Simulation summary

PbZn4SiTeO10 in Pnma; r2SCAN shifted to the HSE06 gap; refractive index na at 589 nm 1.97; nb(589 nm) 1.96; real part of the refractive index for E ∥ c at 589 nm 1.96
C₁₇H₁₃BF₄N₂O₃ in P1̄; r2SCAN+rVV10; energy above hull (E_hull) 220 meV atom⁻¹; cohesive energy 5.28 eV atom⁻¹; ρ 1.69 g cm⁻³
InO₄Ta in I4₁md; hybrid DFT (HSE06); computed direct band gap 4.39 eV; bandgap calculated with spin–orbit coupling (SOC) 4.38 eV; computed SOC-corrected minimum direct gap 4.38 eV
O₁₈Pu₅Sr₅ in P1̄; r2SCAN+U; computed direct band gap 1.55 eV; bandgap calculated with spin–orbit coupling (SOC) 1.46 eV
C₉H₉F₃N₂O₃S in P2₁; r2SCAN with spin–orbit coupling; electronic band gap at the r2SCAN+SOC level 3.62 eV
Ca₂S₄SnSr in P2/m; hybrid DFT (HSE06); computed bandgap energy 2.5 eV
C₈H₆N₄OS in P1̄; r2SCAN+rVV10 shifted to the HSE06 gap; static refractive index n(0) 1.82; optical dielectric constant 3.31; n(589 nm) 1.87; long-wavelength Δn 0.194; birefringence Δn at 589 nm 0.207; Vd 22
As₂Ca in Pnma; DFT (r2SCAN); CIELAB lightness 69; colour parameter a* 1; CIE 1976 b* coordinate -4; CIE 1976 a,b chroma 4